{"compound": "CoCu3Al2", "space_group": "Cmmm, orthorhombic", "method": "SevenNet-0 (machine-learned potential)", "formation energy [eV/atom]": -0.2}